Within PBEsol, F at the O position in SrRu$_2$O$_6$ (P$\bar{3}$1m, trigonal) (on 1 of 18 sublattice sites) is found to have a M$_{tot}$ per cell of 1.004 Bohr magnetons and a largest local spin magnetic moment μ$_{spin}$ of 0.218 Bohr magnetons.
Within mBEEF, a neutral Ca vacancy (site 2 of 2) in Ca4MgS5 (Immm) (30-atom cell) (remark: doubtful: the moment doesn't fit the electron count, so bands are partly filled on this k-mesh) is found to have a M$_{tot}$ per cell of 1.231 Bohr magnetons and a largest local spin magnetic moment μ$_{spin}$ of 0.173 Bohr magnetons.